Calculated properties

At the DFT (PBEsol) level, ordered In₀.₇₅Al₀.₂₅N (space group #6) (-1.5% uniaxial strain along [010]) shows a computed lowest direct bandgap of 0.289 eV.
According to DFT (PBE), Zr2CSn MAX phase (space group P63/mmc) has a density of states within about 0.2 eV of the Fermi energy of 0.403 states/eV per atom.
At the DFT (PBE) level, ordered CdS₀.₅Se₀.₅ (space group #156) shows an isotropic shear modulus μ (Hill approximation) of 15.62 GPa, a Hill Young's modulus E_H of 42.34 GPa, an elastic constant C11 of 70.81 GPa, an elastic constant C12 of 40.43 GPa and an elastic constant C13 of 34.14 GPa.
At the DFT (LDA) level, a nanosheet of Ga₃Te₂Se (+4.5% biaxial strain in its plane) shows a computed lowest direct bandgap of 1.129 eV.
According to DFT (PBEsol), GaAl3N4 (space group Cm) has a shortest Al nearest-neighbour distance of 1.885 Å and a longest Al–X distance (X = first-shell neighbor) of 1.911 Å.
At the DFT (PBE) level, Ti₂TaBa₃O₉ (space group #123) (+2% uniaxial strain along [110]) shows a density of states within about 0.4 eV of the Fermi energy of 0.191 states/eV per atom, a spin polarization ratio near the Fermi energy of 18.63 %, an energy difference ΔE with respect to the unstrained lattice of 4.045 meV per atom and a uniaxial tensile stress (negative in compression) of 4.920 GPa.
At the SevenNet-l3i5 (machine-learned potential) level, Sn₂CuCd₃O₈ (space group #6) shows a mean atomic volume of 13.0 A^3/atom.
According to DFT (PBEsol), ordered HgS₀.₅Te₀.₂₅Se₀.₂₅ (space group #115) (+2.4% biaxial strain in the (110) plane) has an energy difference ΔE with respect to the unstrained lattice of 3.691 meV per atom and an average in-plane stress (tensile positive) of 0.887 GPa.